Calculated properties

r2SCAN+rVV10 predicts that the strontium copper tin selenide SrCuSn₂Se₄ (Cmcm, no. 63) has a total DOS at the Fermi energy calculated with SOC of 0.29 per eV per atom.
DFT-HSE06 predicts that the cesium thallium bromide CsTl₄Br₅ (Immm, no. 71) has a computed smallest direct band-gap energy E_g,dir of 3.28 eV, a computed band gap with SOC of 2.98 eV and a computed lowest direct bandgap including spin-orbit interaction of 3.02 eV.
DFT-r2SCAN predicts that ZrTi₄Ni intermetallic (P4/mmm, no. 123) has a principal EFG component V_zz at the Zr site of -7.07 ×10²¹ V/m², an EFG asymmetry (Zr) of 0.00, an unsigned quadrupole coupling constant (QCC) of Zr of 30.1 MHz, a frequency of the uppermost Zr NQR line of 9.03 MHz, a principal EFG component V_zz at the Ni site of -2.78 ×10²¹ V/m² and an EFG asymmetry (Ni) of 0.00.
r2SCAN+rVV10 predicts that the cesium tin iodide CsSnI₃ (Pnma, no. 62) has a m_e* of 0.25 m_e.
DFT-r2SCAN gives Cu₃Mo₂O₈(OH)₂ (P1̄, no. 2) a m_h* (17° from b*) of 8.5 m_e and a hole effective mass at 17° from [101̄] of 15 m_e.
DFT-r2SCAN predicts that the strontium neptunium oxide Sr₂Np₂O₇ (P2₁/m, no. 11) has an electron effective mass m_n* (density of states) of 19 m_e, a 300 K effective density of conduction-band states N_C of 2.1e+21 per cm³, a ΔE to next CB (same spin) of 0.00 eV, an effective hole mass of 10 m_e, a hole density-of-states effective mass of 10 m_e and an effective density of states in the valence band at 300 K of 8.4e+20 per cm³.
DFT-r2SCAN predicts that Sc₁₁Ni₄Al₉ intermetallic (Cmmm, no. 65) has a magnetization M of 0.0 μB per atom.
DFT-r2SCAN predicts that SrMg₄Zn intermetallic (Pmma, no. 51) has a computed electronic band gap of 0.0 eV.
DFT-r2SCAN gives NiRh₄Zn₂Sn intermetallic (P4/mmm, no. 123) a volume-normalised absorption cross-section of a small spherical particle in water over 400–700 nm of 15 μm²/μm³ and a volume-normalised absorption cross-section of a small spherical particle in water over 700–1350 nm of 4.3 μm²/μm³.
DFT-r2SCAN predicts that the actinium rhodium technetium oxide AcRhTcO₆ (P312, no. 149) has a magnetization M of 0.0 μB per atom.
DFT-r2SCAN predicts that MgPd₆Bi intermetallic (P4/mmm, no. 123) has a product of resistivity and electron mean free path along the least favourable axis of 17.5 ×10⁻¹⁶ Ω m².
DFT-HSE06 gives Tl₆OSe₂ (C2/m, no. 12) a computed electronic band gap of 0.1 eV.